First-principles data

## InGaZnO₄ quenched into the amorphous state at 3 K ps⁻¹, In atom (with a share of the trapped electrons; neighbours O at 2.17, 2.19, 2.23, 2.38 and 2.50 Å; nearest metal In at 2.86 Å; 1.93 Å from the defect) at an O vacancy holding one H (charge -1; as H on metal; the missing O was bonded to 2 In and 1 Zn; nearest metals In at 1.8 Å, In at 1.9 Å, Zn at 2.2 Å, Ga at 3.3 Å and Zn at 3.5 Å)
r2SCAN ΔSCF results
remark: not checked against measurements; a learned potential made the glass; it may ionize in a larger cell; metals trap two of the electrons, and in HSE06 such forms are almost never as stable as charge +1; without the cell's charged background, about 0.2 eV higher per unit of positive charge
In 3d BE shift vs. mean In BE of the defect-free film: -0.55 eV

## In-Zn-O in the amorphous phase (In:Zn at. ratio 5:1), In atom (with a share of the trapped electrons; neighbours O at 2.02, 2.16 and 2.29 Å; nearest metal In at 2.89 Å; 2.79 Å from the defect) at interstitial H (charge -1; as a hydroxyl; nearest metals Zn at 2.6 Å, In at 2.6 Å, In at 2.7 Å, In at 2.8 Å and In at 2.8 Å)
HSE06 ΔSCF on r2SCAN geometries results
remark: not checked against measurements; a learned potential made the glass; it may ionize in a larger cell; metals trap two of the electrons, and in HSE06 such forms are almost never as stable as charge +1; includes a lasting rearrangement of the glass; without the cell's charged background, about 0.2 eV higher per unit of positive charge
In 3d BE shift vs. mean In BE of the defect-free film: -0.29 eV